Calculated properties

With PBEsol+DMFT, we obtain for Hg substituting for Cu in LuCu2O4 (space group I41/a) (1 in 8) a largest instantaneous d-shell moment m_inst of 0.868 μB.
Calculations on monoclinic La2Cu2O5 (space group C2/m, monoclinic) with PBEsol+DMFT yield a largest instantaneous d-shell moment m_inst of 0.852 μB.
Calculations on a (100) surface slab of Co3Si (about 8 Å thick, with Fe for the outermost Co) with PBEsol+DMFT yield a largest instantaneous d-shell moment m_inst of 2.543 μB.
Calculations on a neutral Co antisite on the Ta site (site 2 of 2) in hexagonal ordered Ta0.75Nb0.25Co3 (space group P-6m2, hexagonal) (48-atom cell) with PBEsol+DMFT (remark: doubtful: the result may have an error that comes from the set-up or the analysis) yield a largest instantaneous d-shell moment m_inst of 1.733 μB.
With PBEsol+DMFT, we obtain for Se at the Cu position in orthorhombic Ca2CuO3 (space group Immm, orthorhombic) (1 in 5) a largest instantaneous d-shell moment m_inst of 0.898 μB.
Calculations on Cd at the Pd position (site 2 of 4) in tetragonal Pd9NiSn2 (space group P4/mmm, tetragonal) (11.1% Cd) with PBEsol+DMFT yield a largest instantaneous d-shell moment m_inst of 1.050 μB.
Calculations on Rh at the Nb position in triclinic Cu3Nb2O8 (space group P-1, triclinic) (1 in 4) with PBEsol+DMFT (remark: not the ground state) yield a largest instantaneous d-shell moment m_inst of 1.522 μB.